Simulation summary

We ran r²SCAN+rVV10 on I-42m Ag2BaGeS4(001) on I4/mmm Ba2ZrO4(001) and found that its work of separation W_sep is 0.48 J m-2, its shortest interatomic distance across the interface is 2.22 Å and its interface dipole potential is 1.68 eV.
We ran r²SCAN+rVV10 on the KLaO2 (10-14)/monoclinic HfZrO4 (001) [ferroelectric hafnia (100)] interface and found that its work of separation W_sep is 1.42 J m-2, its shortest interatomic distance across the interface is 2.10 Å and its interface dipole potential is -3.33 eV.
We ran r²SCAN+rVV10 on Re (0001) on a ZrN (110) (rock salt structure) substrate and found that its work of separation W_sep is 4.00 J m-2, its W_adh (upper limit 2 × metal surface energy) is 4.00 J m-2, its contact angle is 76 ° and its interface distance d_int is 2.15 Å.
When Cmcm ZrSi2(021) on Fm-3m TbTe(100) is calculated with r²SCAN+rVV10, the work of separation W_sep is 1.49 J m-2, the shortest interatomic distance across the interface is 2.75 Å and the work function difference (film minus the substrate) is 1.56 eV.
We ran r²SCAN with HSE06 band edges on IrRh on amorphous SiO2 (remark: a learned potential made the glass; doubtful) and found that its p-SBH is 4.529 eV.
When Sb2Se3 (100) with an OsAl2 (110) overlayer is calculated with r²SCAN+rVV10 with HSE06 band edges, the valence band offset (film relative to the substrate) is 0.19 eV and the conduction band offset (film relative to the substrate) is -0.12 eV.
We ran r²SCAN+rVV10 on the bcc W (110)/Si2N2O (110) interface (remark: this method failed a lab check: work of separation) and found that its work of separation W_sep is 2.41 J m-2.
When the hexagonal BN (0001)/Ag (111) interface is calculated with r²SCAN+rVV10 (remark: this method missed its lab check), the zero-frequency relative permittivity of the film in the normal direction is 3.23.
We ran r²SCAN with HSE06 band edges on Rh3Se8 on 6H-SiC(000-1) (remark: this method failed its lab check) and found that its n-SBH is 1.59 eV and its p-SBH is 1.32 eV.
We ran r²SCAN+rVV10 with HSE06 band edges on P42/mnm TiO2(110) on F-43m YPtSb(110) and found that its valence band offset (film relative to the substrate) is -3.09 eV and its conduction band offset (film relative to the substrate) is -0.36 eV.
When In0.0625Al0.1875Ga0.75As/Al0.6875Ga0.3125As0.875P0.125 on GaAs(001) is calculated with HSE06 with spin–orbit coupling, the conduction band offset (second layer relative to the first layer) is 0.135 eV, the valence band offset (first layer relative to the second layer) is 0.358 eV, the computed band gap of the first layer is 1.456 eV and the computed band gap of the second layer is 1.949 eV.
We ran r²SCAN+rVV10 with HSE06 band edges on HgCdTe2 (100) [zincblende (110)] with an AgInTe2 (110) overlayer, coincidence cell 2 (remark: not checked against measurements) and found that its valence band offset (film relative to the substrate) is 0.02 eV and its conduction band offset (film relative to the substrate) is 0.38 eV.
We ran r²SCAN+rVV10 with HSE06 band edges on GdGaO3 (001) with a CaHBr (001) overlayer (remark: 4f levels left out) and found that its valence band offset (film relative to the substrate) is -0.40 eV and its conduction band offset (film relative to the substrate) is -1.07 eV.
We ran r²SCAN+rVV10 on the δ-NbN (100)/Cu3Au (110) interface and found that its work of separation W_sep is 1.91 J m-2, its shortest interatomic distance across the interface is 2.07 Å and its work function difference (film minus the substrate) is -1.42 eV.
When Al0.7Ta0.3O1.54N0.17 on a GaN substrate is calculated with r²SCAN with hybrid band edges (remark: a learned potential made the glass), the valence-edge offset (barrier for holes) is 1.084 eV.
We ran r²SCAN+rVV10 with HSE06 band edges on an Al (100)/Ta3N5 (023) stack (remark: this method failed a lab check: a barrier's change between two metals on one substrate) and found that its n-SBH is 0.15 eV and its p-SBH is 2.09 eV.
We ran r²SCAN+rVV10 on the NbP (101)/ZnAl2O4 (110) interface and found that its shortest interatomic distance across the interface is 1.95 Å and its interface dipole potential is -0.48 eV.
When the FePd (100)/tetragonal HfO2 (100) interface is calculated with r²SCAN+rVV10, the shortest interatomic distance across the interface is 1.96 Å and the interface dipole potential is 1.11 eV.
We ran r²SCAN+rVV10 on the hexagonal NbN (10-10)/SiC (110) (F-43m) interface and found that its shortest interatomic distance across the interface is 1.79 Å and its interface dipole potential is -0.18 eV.
We ran r²SCAN+rVV10 on Cu (001) on a LiTaO3 (10−10) (lithium niobate structure) substrate (remark: this method failed a lab check: a work of adhesion's change between two substrates) and found that its work of separation W_sep is 1.00 J m-2, its W_adh (upper limit 2 × metal surface energy) is 1.00 J m-2 and its contact angle is 120 °.
We ran r²SCAN+rVV10 on the InGaSb2 (100) [zincblende (110)]/La2O2Se (0001) interface and found that its work of separation W_sep is 0.44 J m-2, its shortest interatomic distance across the interface is 2.14 Å and its interface dipole potential is 1.13 eV.
When Cu (111) on a LaInO3 (100) (orthorhombic perovskite structure) substrate is calculated with r²SCAN+rVV10, the interface distance d_int is 1.78 Å.
When the tetragonal YSi2 (001)/CdSnAs2 (100) interface is calculated with r²SCAN+rVV10, the shortest interatomic distance across the interface is 2.37 Å and the interface dipole potential is 0.08 eV.
When Sc5Pb3 on Ge(111) is calculated with r²SCAN with HSE06 band edges (remark: this method failed its lab check), the n-SBH is 0.46 eV and the p-SBH is 0.19 eV.